Computed values

Q: What does r²SCAN+rVV10 give for a slab model of the monoclinic HfO$_2$ (010) surface (P21/c, free-standing, 6 cation layers) (HCl adsorbed on both faces, 2 per 26 Å² on each) (remark: not checked against measurements)?
A: The mean bond length of Cl bound to 1 cation (at the surface) is 2.47 Å, the mean Bader charge of Cl bound to 1 cation (at the surface) is -0.66 e, the mean bond length of Cl bound to 2 cations (at the surface) is 2.59 Å, the mean Bader charge of Cl bound to 2 cations (at the surface) is -0.66 e, the mean bond length of O bound to 3 cations (at the surface) is 2.10 Å and the mean Bader charge of O bound to 3 cations (at the surface) is -1.29 e.

Q: What does r²SCAN+rVV10 give for a slab model of the monoclinic Hf$_{0.5}$Zr$_{0.5}$O$_2$ (100) surface (P21/c, free-standing, 6 cation layers) (alternating planes of hafnium and zirconium, uptake of 1 HCl per 27 Å² cell on each face) (remark: not checked against measurements; sensitive to the arrangement of H)?
A: The mean bond length of Cl bound to 1 cation (at the face with the higher vacuum level) is 2.46 Å, the mean Bader charge of Cl bound to 1 cation (at the face with the higher vacuum level) is -0.66 e, the mean bond length of O bound to 2 cations (at the face with the higher vacuum level) is 1.95 Å, the mean Bader charge of O bound to 2 cations (at the face with the higher vacuum level) is -1.18 e, the mean bond length of O bound to 4 cations (at the face with the higher vacuum level) is 2.22 Å and the mean Bader charge of O bound to 4 cations (at the face with the higher vacuum level) is -1.37 e.